Simulation summary

Formula & Symmetry & Method & Result \\
\hline
Cs$_{2}$LiVS$_{4}$ & Fddd, #70 & r²SCAN+rVV10 & hull distance 0.0 meV atom⁻¹; cohesion energy 3.97 eV per atom; density ρ 3.13 g/cm³ \\
FeSbO$_{2}$F$_{2}$ & C2/c, #15 & r²SCAN+U shifted to the HSE06 gap & refractive index along the b axis at 589 nm 2.01; n(589 nm) at 24° from c 2.10; refractive index at 589 nm in a direction 10° from the a axis 2.55 \\
ZnGa5O8 & F-43m & r2SCAN meta-GGA & ΔH$_{f}$ -1.90 eV per atom \\
KNa$_{2}$MnCl$_{6}$ & P1, #1 & HSE06 hybrid DFT & theoretical energy gap 1.80 eV \\